Calculated properties

InAlP2 (P-4m2, #115), yttrium replacing aluminum by HSE06 hybrid DFT -> nearest-neighbor Y-P distance (charge state 0) 2.67 Å, off-center distance of the Y dopant, charge state 0 0.01 Å
GaAs (gallium arsenide) (F-43m, #216), ordered alloy with B substituting for 1 of 8 Ga atoms, neutral Ga7BAs8 supercell, space group F-43m, uniaxial tension along [111], all other stress components relaxed by r2SCAN meta-GGA (remark: the structure may change to another form before the highest stress) -> elastic strain energy per atom under a tensile strain of 22.5% 256.2 meV/atom